DFT results

| Compound | Symmetry | System | Theory | Remark | Oxygen-17 quadrupole coupling constant (QCC) [MHz] | Local spin population from Voronoi analysis [electrons] |
|---|---|---|---|---|---|---|
| orthorhombic hafnium oxide | Pca2<sub>1</sub> | Y<sub>Hf</sub>, charge 0, spin 1/2, about C1 symmetry, nucleus: O with 3 Hf at 2.13 to 2.25 Å and 1 O at 2.34 Å, with the most spin | r²SCAN on HSE06 geometries | a lower, rearranged state exists; the defect's images may have set the spin's place; the electron may be partly the host's own | -7.69 | 0.514 |